Computed values

monoclinic Cu2Zn2O3 in No. 5
functional: r2SCAN
net magnetic moment μ: 0.00 μB/atom